Calculated properties

At the DFT-r2SCAN level, a LaCu₂Ge₂(104) slab in I4/mmm, tetragonal shows an E_surf of 1.1 J/m2.
At the DFT-r2SCAN level, Ba₂Ag₅Al₅ in Amm2, orthorhombic shows a net spin moment of 0.0 μB per atom.
At the the study of a defect (r2SCAN, against HSE06's band edges) level, the Zn_Ga defect in CuBe₂GaTe₄ in I4̄2m, tetragonal shows a formation energy of the defect with the Fermi level at mid-gap, under growth conditions that favour it of -0.13 eV.
At the r2SCAN+U level, hexagonal CsMnF₃ shows a theoretical band gap E_g of 4.7 eV.
According to DFT-r2SCAN, BaSr2MgSi2O8 in P-3m1 has a rigidity modulus of 70 GPa and an elastic modulus of 173 GPa.
According to DFT-r2SCAN, a Sr₂NbO₄(010) slab in Cmce, orthorhombic has a work function Φ of 2.3 eV.
At the DFT-r2SCAN level, Nb₅Te in Cmmm, orthorhombic shows a formation energy of -0.1 eV/atom.
According to DFT-HSE06, TaNbO4 in P21/c has an atomic volume of 12 Å^3/atom.